Computed values

With r2SCAN-D4//ωB97X-D3(BJ), we obtain for the gas-phase dissociative electron attachment e⁻ + Pd(O2CH)2 → Pd(O2CH) + O2CH⁻ (remark: not checked against measurements) a thermochemical threshold energy at 0 K of 0.26 eV.

With r2SCAN+rVV10//rev-vdW-DF2, we obtain for CHCCHO adsorbed on Cu(111) (remark: the same calculation in rev-vdW-DF2 missed its lab check on binding energies) a harmonic free energy of adsorption at 10 Pa (200 °C) of -0.93 eV, a harmonic free energy of adsorption at 10 Pa (300 °C) of -0.65 eV and a harmonic free energy of adsorption at 10 Pa (400 °C) of -0.36 eV.

With scalar-relativistic CCSD(T), we obtain for a two-atom system of uncharged He and Zn in free space (lowest-energy electronic solution found, classical scattering integral over the repulsive part of the pair potential, energy as E_CM) (remark: not checked against measurements) a momentum-transfer cross section (at 100 eV) of 1.25 Å², a momentum-transfer cross section (at 300 eV) of 0.585 Å², a momentum-transfer cross section (at 1000 eV) of 0.229 Å² and a momentum-transfer cross section (at 3000 eV) of 0.0831 Å².

With rev-vdW-DF2 with HSE06 band edges, we obtain for Fe_{i} in GeAsSe [Pnna, no. 52] (μ_i = μ_i(pure element) for every species) (remark: a lower state may be missing; not checked against measurements) a formation energy with Fermi level in mid gap of 1.37 eV and a most stable charge with Fermi level in mid gap of 1 e.

With r2SCAN molecular dynamics, we obtain for the recoil ejection of Cl from the surface of chlorinated monoclinic HfO2(-111), with 2.3 terminal Cl and 6.9 bridging Cl per nm² (PKA: outermost Cl with 1 Cl–Hf bond to the surface, E_PKA = 5.187 eV, direction: outward normal, cell: 1.31 nm², temperature: 0 K, one trajectory) (remark: the fragment may still share charge with the slab where its flight was stopped) a magnetic moment within the Cl's atomic spheres (at 9.99 fs) of 0.00 μB, a magnetic moment within the Cl's atomic spheres (at 21.66 fs) of 0.00 μB, a magnetic moment within the Cl's atomic spheres (at 35.19 fs) of 0.00 μB, a magnetic moment within the Cl's atomic spheres (at 48.19 fs) of 0.00 μB and a magnetic moment within the Cl's atomic spheres (at 65.8 fs) of 0.00 μB.

With PBE0-D3(BJ), we obtain for gaseous TaCl2(NMe2)3 a shortest Ta-Cl distance (centre to ligand) of 2.346 Å, a longest Ta-Cl distance (centre to ligand) of 2.428 Å, a shortest Ta-N distance (centre to ligand) of 1.942 Å, a longest Ta-N distance (centre to ligand) of 2.005 Å, an intrinsic atomic orbital charge on the central Ta of 1.44 e and a Bader charge on the central Ta of 2.63 e.

Calculations on Al2SrSi2 [P-3m1, no. 164] (r2SCAN-optimized geometry) with LAK + Boltzmann transport with a constant mean free path (remark: not checked against measurements; its Fermi surface is small, so slight doping could change this greatly) yield a transverse orbital magnetoresistance Δρ/ρ (averaged over three axes, with field times mean free path at 100 T nm) of 8.5 %, a transverse orbital magnetoresistance Δρ/ρ (averaged over three axes, with field times mean free path at 1000 T nm) of 340 %, a longitudinal orbital magnetoresistance Δρ/ρ (averaged over three axes, with field times mean free path at 100 T nm) of 2.3 % and a longitudinal orbital magnetoresistance Δρ/ρ (averaged over three axes, with field times mean free path at 1000 T nm) of 20 %.

Calculations on CeMg2Si2-type Pd2BaAs2 (r2SCAN-optimized geometry) with GGA-PBEsol yield a product ρλ of resistivity and mean free path (constant mean free path, along a) of 18.5 ×10⁻¹⁶ Ω m², a product ρλ of resistivity and mean free path (constant mean free path, along c) of 30.2 ×10⁻¹⁶ Ω m² and a product ρλ of resistivity and mean free path (constant mean free path, from the conductivity's mean over directions) of 21.3 ×10⁻¹⁶ Ω m².

Calculations on Si [Fd-3m, no. 227] (constant hydrostatic P = 8 GPa, tension ∥ [111], other σ_ij relaxed, σ and ε referenced to the state under P alone) with r²SCAN (remark: not checked against measurements) yield an ideal tensile strength (first peak of the true stress) of 29.8 GPa and an engineering tensile strain at the peak stress of 22.5 %.

Calculations on the reaction CH2C(O)CHC(CH)O* + O* → CH2C(O)CHC(C)O* + OH* on Mo(111) with harmonic transition-state theory on RPBE//rev-vdW-DF2 yield a log10 of the forward rate constant in s⁻¹ (200 °C, per site at unit coverages) of 2.4, a log10 of the forward rate constant in s⁻¹ (300 °C, per site at unit coverages) of 4.3, a log10 of the forward rate constant in s⁻¹ (400 °C, per site at unit coverages) of 5.6 and a log10 of the backward rate constant in s⁻¹ (300 °C, per site at unit coverages) of 2.7.

Calculations on In_{Si} in NiSi [Pnma, no. 62] with PBEsol on r2SCAN geometries (remark: not checked against measurements) yield a solution energy (against bulk In and bulk Si) of 1.49 eV.

Calculations on ClF3 on NH-terminated TiN(111), with 1 ML NH in the next-layer N sites (coverage 1.08 per nm², reacted: split into F2Cl (on Ti) and F (on Ti), 1 Cl-F bond opened) with r2SCAN+rVV10 (remark: not checked against measurements; an idealized termination) yield a reactive adsorption energy from the gas (negative if exothermic) of -6.10 eV.

Calculations on cyclo[CCCH(O)CHCHCH]* → CHCHCHCCCHO* on Ir(211) with RPBE//rev-vdW-DF2 yield an activation barrier from the adsorbed reactant of 0.85 eV.

With ωB97X-D3(BJ), we obtain for gaseous SbH2I⁺ (doublet, cation of: dihydridoiodoantimony) a harmonic wavenumber (mode 1 of 6 in ascending order) of 254 cm-1, a harmonic wavenumber (mode 2 of 6 in ascending order) of 491 cm-1, a harmonic wavenumber (mode 3 of 6 in ascending order) of 499 cm-1, a harmonic wavenumber (mode 4 of 6 in ascending order) of 772 cm-1, a harmonic wavenumber (mode 5 of 6 in ascending order) of 2064 cm-1 and a harmonic wavenumber (mode 6 of 6 in ascending order) of 2098 cm-1.

With CCSD(T)//ωB97M-V, we obtain for the gas-phase reaction WBr5 + H2 → WHBr4 + HBr (remark: not checked against measurements; spin-orbit coupling is treated only roughly) an activation enthalpy at 298 K (one step, from separated reactants) of 92.1 kJ/mol.

Calculations on the reaction Sc* + NH3(g) → Sc(NH3)* at a top Sc atom (originally bonded to 5 F) on 5-coordinated surface site of ScF3 (100) (1.62 nm² supercell) with rev-vdW-DF2//r2SCAN+rVV10 (remark: not checked against measurements) yield a reaction energy of the ligand's uptake of -1.66 eV.